Computed values

formula  symmetry  case  theory  remark  result
a-InZnO (In:Zn = 2:1)  -  In atom (bonded to 6 O; 3.37 Å from the defect) at an O vacancy (charge +2; the missing O was bonded to 3 In and 1 Zn; nearest metals In at 2.0 Å, Zn at 2.4 Å, In at 2.5 Å, In at 2.6 Å and Zn at 3.2 Å)  HSE06 on r²SCAN geometries  such values missed their lab check, which had only other elements; a learned potential made the glass  quadrupole coupling C_Q of ¹¹⁵In -143 MHz
aqueous reaction Si(NH2)F2-N(SiH3)2 + F⁻ + NH4⁺ (Si–N cleavage, silicon nitride cluster model)  -  3 further explicit waters, etchant at 1 mol/L, its parts already together, associative path  ωB97M-V/SMD//B3LYP-D4  this method missed its lab check; the change with temperature is unreliable; probably overstates the barrier, as another protonated group would leave first; counts from a minimum that may not be reached; ωB97M-V's Si-N barriers are far below those from measured etch rates  Gibbs energy barrier at 80 °C (largest rise from the reactants or any minimum reached first, even off the path) 43.1 kJ/mol; log10 of the Eyring rate per bond in s⁻¹ (80 °C, 1 mol/L of preassociated etchant) 6.5
α-cristobalite SiO2(101) with 4.9 F per nm²  -  N atom (bonded to 2 C and Si) of intact adsorbed SiMe2(NMe2)2, coverage 0.61 per nm²  PBEsol ΔSCF on r²SCAN+rVV10 geometries  its lab check passed, but had no case like this  core-level N 1s binding energy (from the vacuum level of the adsorbate-free surface, calibrated to one measured line) 404.98 eV
Si0.5Ge0.5(100)-(2×1) with one Cl per dimer atom  -  etch step Cl(g) → Cl (on the site's own Si), with the surface's Ge-Si parted (the first reaction of Cl• near the Si-Si back bond of (*Ge)(*Si)SiCl2; once the site has reacted with 1 Cl2), 1.22 nm² cell  HSE06-D3(BJ)//r²SCAN+rVV10  this method missed its lab check on barriers; another bond may react more easily; includes the strain of a crowded layer; its electronic state is in doubt; one random arrangement of the alloy; semilocal DFT tends to lower or remove radicals' barriers; the etchant has already bound at the start; the saddle may be that of another motion  activation barrier (from the start of the path) 0.27 eV
amorphous mixed oxide of indium, gallium and zinc in the atomic proportions 1:1:4  -  In atom (bonded to 6 O; 3.56 Å from the defect) at an O vacancy with one H 3.6 Å away (charge -1; as H on metal; the missing O was bonded to 2 In and 2 Zn; the metals nearest to the vacant site are In at 1.8 Å, In at 2.1 Å, Zn at 2.3 Å, Zn at 2.4 Å and In at 3.5 Å)  HSE06 on r²SCAN geometries  such values missed their lab check, which had only other elements; a learned potential made the glass; it may ionize in a larger cell; metals trap two of the electrons, and in HSE06 such forms are almost never as stable as charge +1  quadrupole coupling C_Q of ¹¹⁵In 201 MHz
zinc-blende GaP  F-43m  Ti on Ga's site, charge -1, spin 1, about Td symmetry, nucleus: Ti with 4 P at 2.45 Å, part of the defect and with the most spin  HSE06  transition-metal guests' couplings missed their lab check; the orbital term is left out, and may be large  axial ⁴⁷Ti hyperfine coupling b (A∥ = a + 2b) 0.00 MHz
MoCl5 adsorbed on the clean La2O3(0001) surface of the hexagonal phase  -  coverage 0.83 per nm², intact  ωB97M-V//r²SCAN+rVV10  not checked against measurements  adsorption energy (negative if bound) -3.75 eV
5-atom Sn cluster on the Ag(111) surface  -  lowest form found, unreacted with the surface  r²SCAN+rVV10  this method missed its lab check  binding energy per atom against isolated adatoms (positive if bound) 0.65 eV; energy to detach one atom as an isolated adatom 0.77 eV; binding energy per atom against free atoms (positive if bound) 3.62 eV; energy to split into adsorbed clusters of 3 and 2 atoms 0.80 eV
an extra Sb atom in amorphous Ir45Ta55  -  relaxed from the largest voids, mean over sites  r2SCAN  not checked against measurements; a learned potential made the glass  solution energy (against bulk Sb) 0.97 eV; solution energy at the easiest hop's saddle (against bulk Sb) 2.58 eV
Cu diffusion along the Σ3 (111)[1-10] symmetric tilt grain boundary in fcc Rh  -  -  RPBE  the same calculation in r2SCAN missed its lab check  energy of the substitutional Cu above the most stable state of Cu there 0.00 eV; energy of the pair of substitutional Cu and a vacancy on Rh sites above the most stable state of Cu there 1.51 eV
hexagonal gallium(III) nitride  -  arsenic–lithium defect pair (AsN–LiGa), charge +1, spin 1/2, about C1 symmetry  r²SCAN on HSE06 geometries  a lower, rearranged state exists  net spin on all the As atoms 0.37 electrons; net spin on all the Ga atoms 0.13 electrons; net spin on all the Li atoms 0.01 electrons; net spin on all the N atoms 0.49 electrons
substitutional N on an O site near the amorphous SiO2/amorphous InGaZnO4 interface  -  2.5 Å into the amorphous InGaZnO4 from interface 1, at a site bonded to 1 Ga + 1 In + 1 Zn  HISS  one site in one model; a metastable level in HSE06; includes a wider rearrangement of the stack; not converged with the cell's size; the same calculation in HSE06 missed its lab check  transition level above valence band of amorphous InGaZnO4 (+1/0) 1.87 eV
gaseous SiCl3(OAc)  -  name: (acetato)trichlorosilane  G0W0@ωB97X-D3(BJ)//ωB97X-D3(BJ)  not checked against measurements  binding energy of occupied level 17 (counted from the highest, with levels of like energy grouped) 20.8 eV; binding energy of occupied level 18 (counted from the highest, with levels of like energy grouped) 24.9 eV; binding energy of occupied level 19 (counted from the highest, with levels of like energy grouped) 25.7 eV; binding energy of occupied level 20 (counted from the highest, with levels of like energy grouped) 26.7 eV; binding energy of occupied level 21 (counted from the highest, with levels of like energy grouped) 31.9 eV; binding energy of occupied level 22 (counted from the highest, with levels of like energy grouped) 34.3 eV
a-GaZnO (Ga:Zn = 2:1)  -  O atom (bonded to 3 Ga at 1.86 to 1.87 Å), defect-free, quenched sample 3  r²SCAN with semicore states  such values missed their lab check; a learned potential made the glass  quadrupole coupling C_Q of ¹⁷O 5.00 MHz
Ga2O3 in the amorphous phase  -  O atom (bonded to 3 Ga; 3.35 Å from the defect) at an O vacancy holding one H (charge +1; as H on metal; the missing O was bonded to 3 Ga; nearest metals Ga at 1.9 Å, Ga at 2.0 Å, Ga at 2.4 Å, Ga at 2.8 Å and Ga at 3.6 Å)  LAK on r²SCAN geometries  such values missed their lab check; a learned potential made the glass  quadrupole coupling C_Q of ¹⁷O 5.48 MHz
O vacancy with added F near the interface of monoclinic HfO2(001) on amorphous SiO2  -  0.6 Å into the amorphous SiO2 from interface 1  HSE06  one site in one model; this method missed its lab check  isotropic Hf-177 hyperfine coupling of the atom with the most spin (charge state 0) -34.3 MHz